MnRhO4 (Cmmm, No. 65) | r2SCAN+U | average volume per atom 9.9 A^3/atom
Bi2Cu(SeO3)4 (P21/c, No. 14) | r2SCAN+U | average volume per atom 15.2 A^3/atom
C28H28Br2N2O12 (P-1, No. 2) | r2SCAN+rVV10 | average volume per atom 9.7 A^3/atom
CsK(ClO4)2 (R-3m, No. 166) | r²SCAN | average volume per atom 17.2 A^3/atom
MnFeGa (P63/mmc, No. 194) | r²SCAN | average volume per atom 13.3 A^3/atom
Cs4KTl3Br8 (R-3m, No. 166) | r2SCAN+rVV10 | average volume per atom 41.0 A^3/atom
La2Ni4Cu5 (Fmmm, No. 69) | r²SCAN | average volume per atom 15.6 A^3/atom
Cs2CuI2Br4 (I4/mmm, No. 139) | r2SCAN+rVV10 | average volume per atom 35.4 A^3/atom